Simulation summary

| Crystal | Symmetry | Method | Remark | Enthalpy of formation [eV/atom] |
|---|---|---|---|---|
| TiCo$_{2}$P$_{2}$ | #139 | optPBE-vdW | - | -0.70 |
| Np$_{2}$Rh$_{2}$Al | #127 | DFT-PBEsol | - | -0.14 |
| ZnPb$_{4}$Te$_{2}$Se$_{3}$ | #8 | DFT-PBEsol | - | -0.40 |
| La$_{4}$PS$_{7}$ | #115 | DFT (r2SCAN) | - | -1.98 |
| Rb$_{3}$NbO$_{8}$ | #121 | DFT (r2SCAN) | - | -1.53 |
| CaLa$_{2}$SiO$_{6}$ | #148 | DFT (r2SCAN) | - | -3.46 |
| MgFe2B2 | I4/mmm | DFT-PBEsol | - | -0.23 |
| Na₂UBr₆ | Fm3̄m, #225 | DFT-PBEsol | - | -1.39 |
| Ba$_{4}$AsI$_{5}$ | #71 | DFT (LDA) | doubtful: it includes the strain energy of another functional's geometry | -1.91 |
| PdNi$_{7}$Ge$_{4}$ | #164 | SevenNet-0 (machine-learned potential) | - | -0.32 |
| Zn2Hg2Se3S | Pm | SevenNet-0 (machine-learned potential) | - | -0.44 |
| TlHF2 | R-3m | N12 | - | -1.79 |